We ran HSE06-D3(BJ)//r2SCAN+rVV10 on the reaction O-H* + Ru(EtCp)2 → O-Ru(EtCp)* + EtCpH (Ru(EtCp)2 = bis(ethylcyclopentadienyl)ruthenium) at a full inhibitor layer of ethanol (bound by EtOH + OH* → C2H5O* + H2O; 4.1 per nm²), less one molecule per cell, on non-crystalline TiO₂ with 4.1 surface OH groups per square nanometer (slab cell with a surface area of 1.46 nm²) (remark: not checked against measurements; one patch of a glass that a learned potential made) and found that its reaction energy to the adsorbed products, relative to the separated reactants is 0.71 eV.

We ran rev-vdW-DF2 on the bond scission of adsorbed AlBr₃ that gives AlBr₂* and Br* on molybdenum (111) (remark: this method puts whole depositions too far uphill) and found that its reaction energy for separately adsorbed reactants and products is -0.39 eV.

We ran rev-vdW-DF2 on *AlClI₂ → *AlClI + *I on Al₃Ta(110) (Al-terminated) (remark: this method puts whole depositions too far uphill) and found that its reaction energy for separately adsorbed reactants and products is 0.33 eV.

When the reaction O-H* + Hf(NMe2)4 → O-Hf(NMe2)3* + HNMe2 (first ligand exchange) on non-crystalline InGaZnO₄ with 6.9 surface OH per nm² (lateral cell area of 1.16 nm²) is calculated with rev-vdW-DF2//r2SCAN+rVV10 (remark: not checked against measurements; one patch of a glass that a learned potential made), the net reaction energy including product desorption, from separated reactants to separated products is -1.41 eV, the E_rxn at the most stable site found (separated products vs. separated reactants) is -2.09 eV, the energy of the adsorbed products relative to the separated reactants, before desorption is -2.22 eV and the ΔE_des of the gaseous product is 0.81 eV.

When the reaction Sn(NMe2)4 → Sn(NMe2)3* + NMe2* (dissociative adsorption) on pristine TiN(100) surface (lateral cell area of 1.16 nm²) is calculated with rev-vdW-DF2//r2SCAN+rVV10 (remark: not checked against measurements), the energy of the product relative to the separated reactants is -3.16 eV and the reaction energy at the most stable site found, from separated reactants to product is -4.29 eV.

We ran RPBE//rev-vdW-DF2 on CH₃NCH* -> CH₃NC* + H* on γ-TiAl(110) with Al termination (remark: not checked against measurements) and found that its reaction energy for separately adsorbed reactants and products is -0.39 eV.

We ran RPBE//rev-vdW-DF2 on the reaction Co(tmeda)Cl* → Co(tmeda)* + Cl* on Si-terminated CoSi2(111) (tmeda: tetramethylethylenediamine) (remark: this method puts whole depositions too far uphill) and found that its reaction energy for separately adsorbed reactants and products is -0.45 eV.

When the reaction C2H5* → C2H4* + H* on Al/Co-terminated CoAl(110) is calculated with RPBE//rev-vdW-DF2 (remark: not checked against measurements), the reaction energy for separately adsorbed reactants and products is -0.54 eV.